Rh5Ge3, (100) slab, thickness ~14 Å, Pt replacing the outermost Rh atoms / DFT (PBEsol) / N(E) within ~0.2 eV of EF 0.624 states/eV per atom
La2PbCl2 (P-3m1), neutral v(Cl) defect, supercell size: 30 atoms / r2SCAN+D3(BJ) / average outward displacement of the defect's nearest neighbors -0.063 Å / largest displacement magnitude among host-lattice atoms 0.160 Å
La3Te4 (I-43d), Cl(Te) defect, on 1 of 16 sublattice sites / hybrid DFT (HSE06) / N(E) within ~0.4 eV of EF 0.550 states/eV per atom
BeZnSn2As4 (I-42m), neutral Zn-on-Sn antisite, 32-atom cell / DFT (r2SCAN) / average outward displacement of the defect's nearest neighbors -0.133 Å / largest displacement magnitude among host-lattice atoms 0.134 Å
V3Zn3Al (P6_3/m) / PET-OMAD-S (machine-learned potential) / minimum optical phonon frequency ω_min at the Γ point (imaginary modes negative) 80.01 cm⁻¹
rock-salt CdSe, Ag(Cd) defect, on 1 of 16 sublattice sites / vdW-DF3-opt2 / computed HOMO-LUMO gap 0.000 eV
Hf2TiO6 (P4_2/mnm), (001) facet, slab thickness = 14.0 Å / hybrid DFT (HSE06) / specific surface energy 2.13 J m-2
hexagonal diamond Si (P63/mmc), Cd substituting for Si, 1 in 48 / DFT-LDA (remark: doubtful: it includes the strain energy of another functional's geometry) / ΔE_sub 2.10 eV
Pb4SSe2Te (P2/m), neutral Te(Pb) defect (next to 1 S, 3 Se and 2 Te), supercell size: 32 atoms / r2SCAN+rVV10 (remark: doubtful: the cells may differ in a second way, such as a distortion that only some of them made, so their differences needn't come from the stated change) / computed largest gap near EF 0.237 eV / computed HOMO-LUMO gap 0.237 eV
K2TaSnO6 (Fm-3m), neutral O(i) defect, 30-site supercell, all Δμ = 0 relative to the elemental phases / MACE-MPA-0 (machine-learned potential) / formation energy 1.11 eV
MnCo3Ga4 (P4/mmm) / DFT (r2SCAN) / N(E) within ~0.2 eV of EF 0.502 states/eV per atom / spin polarization around the Fermi energy 11.43 % / largest on-site spin moment 3.304 Bohr magnetons
Cd6SO5 (R3) / DFT (PBEsol) / volume 17.1 Å^3/atom
GeS2 (Fdd2), Mn(Ge) defect (site 1 of 2), on 1 of 12 sublattice sites / PBEsol+DMFT / largest screened d-shell local moment in the paramagnetic phase 3.153 Bohr magnetons / largest instantaneous d-shell moment m_inst 3.404 Bohr magnetons
Mg2AuZn3 (Fmmm), neutral Au(Mg) defect (next to 2 Au, 2 Mg and 10 Zn), 36-site supercell, all Δμ = 0 relative to the elemental phases / DFT (r2SCAN) (remark: doubtful) / formation energy 0.29 eV
HfPtPd2, (100) slab, t_film ≈ 10 Å, surface ∥ parent {110}_tet, Ag replacing the outermost Pd / DFT (PBEsol) / average nearest-neighbour interatomic distance 2.724 Å / thickness between the outermost atoms 8.166 Å / distance from a substituted site to the nearest host atom in the film 2.794 Å
AsP3 (R3), neutral P vacancy, 36-atom cell, As-rich / hybrid DFT (HSE06) (remark: doubtful: it includes the strain energy of another functional's geometry) / formation energy 2.20 eV